Calculated properties

Q: What does PBEsol give for a 2D sheet of CrGaBr$_{6}$?
A: The largest spin moment on one atom is 2.699 μB.

Q: What does optB88-vdW give for Heusler TaRu2Al (Fm-3m) (remark: doubtful)?
A: The density of states within about 0.2 eV of the Fermi level is 0.031 states/eV per atom.

Task: estimate the LDA result for GaAlN2 (P3m1).
Answer: shear modulus (Hill average) 118.2 GPa, Young's modulus (Hill average) 296.8 GPa, elastic constant C11 375.6 GPa, elastic constant C12 134.0 GPa and elastic constant C13 98.84 GPa

Task: estimate the PET-OMAD-S+D3(BJ) (machine-learned potential) result for orthorhombic CdZn$_{2}$Te$_{3}$ (C222$_{1}$, orthorhombic) (+2.25% biaxial strain parallel to (100)).
Answer: energy relative to the unstrained cell 4.832 meV/atom and mean in-plane stress, positive in tension 1.144 GPa